At the r²SCAN+rVV10 level, BaCuAs in P-6m2 shows a G-modulus of 39.2 GPa, a Young modulus of 96.6 GPa, a Poisson's ratio of 0.23, a crystallographic density Dx of 6.21 g cm⁻³, a bulk modulus of elasticity of 59.6 GPa and an elastic anisotropy index Aᵁ of 0.13.

At the DFT (r2SCAN) level, NdIrSi in P213 shows a G-modulus of 20.1 GPa, a Young modulus of 57.3 GPa, a Poisson's ratio of 0.43, a crystallographic density Dx of 9.54 g cm⁻³, a bulk modulus of elasticity of 130 GPa and an elastic anisotropy index Aᵁ of 2.7.

At the DFT (r2SCAN) level, tetragonal CuIn4Ir in P4/mmm, tetragonal shows a G-modulus of 32.0 GPa, a Young modulus of 85.9 GPa, a Poisson's ratio of 0.34, a crystallographic density Dx of 9.37 g cm⁻³, a bulk modulus of elasticity of 91.7 GPa and an elastic anisotropy index Aᵁ of 0.00.

According to DFT (r2SCAN), rhombohedral CuGa2PdSc4 in R-3m, rhombohedral has a G-modulus of 38.0 GPa, a Young modulus of 101 GPa, a Poisson's ratio of 0.33, a crystallographic density Dx of 5.60 g cm⁻³, a bulk modulus of elasticity of 96.9 GPa and an elastic anisotropy index Aᵁ of 1.7.

According to DFT (r2SCAN), orthorhombic Al2Ti3Zn2 in Cmmm, orthorhombic has a G-modulus of 79.7 GPa, a Young modulus of 195 GPa, a Poisson's ratio of 0.23, a crystallographic density Dx of 5.01 g cm⁻³, a bulk modulus of elasticity of 118 GPa and an elastic anisotropy index Aᵁ of 0.32.

At the DFT (r2SCAN) level, monoclinic Mn8ScZr3 in Cm, monoclinic shows a G-modulus of 72.2 GPa, a Young modulus of 164 GPa, a Poisson's ratio of 0.13, a crystallographic density Dx of 6.29 g cm⁻³, a bulk modulus of elasticity of 74.2 GPa and an elastic anisotropy index Aᵁ of 0.07.

At the DFT (r2SCAN) level, monoclinic ordered CaHf0.5Zr0.5O3 in P2_1/c, monoclinic shows a G-modulus of 97.2 GPa, a Young modulus of 244 GPa, a Poisson's ratio of 0.26, a crystallographic density Dx of 5.79 g cm⁻³, a bulk modulus of elasticity of 166 GPa and an elastic anisotropy index Aᵁ of 0.06.

According to DFT (r2SCAN), tetragonal GaHf4Si in P4/mcc, tetragonal has a G-modulus of 92.4 GPa, a Young modulus of 226 GPa, a Poisson's ratio of 0.22, a crystallographic density Dx of 11.8 g cm⁻³, a bulk modulus of elasticity of 136 GPa and an elastic anisotropy index Aᵁ of 0.13.